First-principles data

formula & system & method & remark & result \\
\hline
amorphous Si3N4 with 4.3 NH2 and 4.3 NH per nm² & etch step (*N)2Si(OH)2 + H2O(g) → (*N)Si(OH)3 + *NH (H2O breaking the Si-N back bond; once the site has reacted with 1 H2O), at the Si that starts bonded to O at 1.65, O at 1.66, N at 1.74 and N at 1.74 Å, whose 1.74 Å bond breaks, 1.16 nm² cell & HSE06-D3(BJ)//r2SCAN+rVV10 & one patch of a glass that a learned potential made; one site of one small amorphous model; the surface is metastable, as it has a lower form & calculated gap of the thin slab with its surface states (before the step) 4.32 eV; highest occupied level of the slab (before the step, relative to vacuum) -5.19 eV; lowest unoccupied level of the slab (before the step, relative to vacuum) -0.87 eV \\
hydroxylated Al$_{2}$O$_{3}$(0001) of the α phase, with 15.3 bridging OH groups per nm² & reaction O-H* + O-Ta(NMe2)4* → (O)2Ta(NMe2)3* + HNMe2 (later ligand exchange; following O-H* + Ta(NMe2)5 → O-Ta(NMe2)4* + HNMe2; the grafted Ta is bonded to one O of the surface), periodic cell with a 1.37 nm² cross section & r2SCAN+rVV10 & - & calculated gap of the thin slab with its surface states (before the step) 3.22 eV; calculated gap of the thin slab with its surface states (at the transition state) 2.98 eV; calculated gap of the thin slab with its surface states (after the step, with any gaseous product gone) 3.41 eV \\
α-cristobalite SiO2(101) with 4.9 single silanols per nm² & reaction O-SiH2(OH)* + H2O → O-SiH(OH)2* + H2 (co-reactant's ligand exchange; following O-H* + SiH2(NEt2)2 → O-SiH2(NEt2)* + HNEt2 and then O-SiH2(NEt2)* + H2O → O-SiH2(OH)* + HNEt2; the grafted Si is bonded to one O of the surface), 1.63 nm² cell & HSE06-D3(BJ)//r2SCAN+rVV10 & - & calculated gap of the thin slab with its surface states (before the step) 7.48 eV; highest occupied level of the slab (before the step, relative to vacuum) -8.81 eV; lowest unoccupied level of the slab (before the step, relative to vacuum) -1.33 eV; calculated gap of the thin slab with its surface states (at the transition state) 6.30 eV; calculated gap of the thin slab with its surface states (after the step, with any gaseous product gone) 7.79 eV; highest occupied level of the slab (after the step, with any gaseous product gone, relative to vacuum) -9.10 eV \\
(2×1)-reconstructed Ge(100) surface with each dimer atom capped by a single H & etch step (*Ge)2(*GeH)Ge• + Cl2(g) → (*Ge)2(*GeH)GeCl + Cl(g) (the dangling bond taking Cl from Cl2), periodic slab with a lateral area of 1.28 nm² & HSE06-D3(BJ)//r2SCAN+rVV10 & its k-points omit Γ, so the gap may be too wide & calculated gap of the thin slab with its surface states (before the step) 1.09 eV; highest occupied level of the slab (before the step, relative to vacuum) -5.11 eV; lowest unoccupied level of the slab (before the step, relative to vacuum) -4.02 eV \\
otherwise H-passivated Si(110) surface & reaction Ge2H5* + H* → GeH2* + GeH4(g) (elimination from an adsorbed fragment; the group's GeH3 leaves with the other site's H, and its Ge atom bonds to that site) at two bonded surface atoms (Si-Ge2H5 and Si-H), periodic cell with a 1.25 nm² cross section & HSE06-D3(BJ)//r2SCAN+rVV10 & its k-points omit Γ, so the gap may be too wide; the saddle covers only part of the step & calculated gap of the thin slab with its surface states (at the transition state) 1.17 eV \\
bare Si0.5Ge0.5(100), with buckled dimers (p(2×2)) & etch step (*Ge)(*Si)(*SiI)GeI → (*Ge)(*Si)GeI2 + *Si (I moving from its neighbour; once the site has reacted with 1 I2), 1.22 nm² cell & r2SCAN+rVV10 & its k-points omit Γ, so the gap may be too wide; one random arrangement of the alloy & calculated gap of the thin slab with its surface states (before the step) 0.68 eV \\